Q: What does GGA-PBEsol give for Sc8AsP5S2 (space group Immm)?
A: The cell volume per atom is 18.0 Å³/atom.

Task: estimate the GGA-PBEsol result for Cu substituting for Ni in LaNi2Al5 (space group Immm) (1 in 8).
Answer: substitution energy 0.82 eV

Q: What does HSE12 give for La2Ir3AgSb4 (space group P-4m2, No. 115)?
A: The N(E) within ~0.4 eV of EF is 0.332 states/eV per atom.

Q: What does HSE06 give for the neutral Ge vacancy (10-fold site) in Ni7Ge4 (space group P-6m2, No. 187) (supercell of 33 atoms)?
A: The N(E) within ~0.4 eV of EF is 0.382 states/eV per atom.

Q: What does GGA-PBEsol give for BaAu3Si (space group R3m, No. 160)?
A: The wavenumber of the lowest-lying optical phonon at the Brillouin zone centre (negative if imaginary) is 29.94 cm-1.

Task: estimate the r²SCAN result for a substitutional Cl impurity at the Al site in Al6Ge5 (space group R-3c, No. 167) (1 out of 24).
Answer: substitution energy 0.32 eV

Task: estimate the r²SCAN result for the (11-20) surface of Sc4Au2CuGa (space group R-3m, No. 166) (slab thickness = 7.0 Å).
Answer: mean distance to the closest neighbouring atom 2.797 angstrom, vertical distance between the film's topmost and bottommost nuclei 5.400 angstrom and smallest interatomic separation 2.681 angstrom

Task: estimate the HISS result for the (101) surface of Pd5Ni (space group P4/mmm, No. 123) (slab thickness = 10.6 Å).
Answer: theoretical energy band gap 0.00 eV